We ran r²SCAN + harmonic transition-state theory on an Al dangling bond (backed by three N) near the interface of Si₃N₄ on the polar faces of Al₀.₂₅Ga₀.₇₅N (0.7 Å into the Al0.25Ga0.75N from interface 1, the metal face, (0001), of Al0.25Ga0.75N against Si3N4, total charge 0, reaction: Al-H → bare Al + H on a nearby anion) (remark: one path at one site in one model; only H's modes are counted; no tunnelling; not checked against measurements) and found that its hydrogen/deuterium rate ratio of the forward reaction at 125 °C is 1.9 and its hydrogen/deuterium rate ratio of the forward reaction at 400 °C is 1.6.